First-principles data

BiSbSe3 (Pnma, no. 62)
functional: SevenNet-l3i5+D3(BJ) (machine-learned potential)
remark: doubtful: it relaxed to a cell whose proportions differ from the given one's by over 8%
ΔHf: -0.34 eV/atom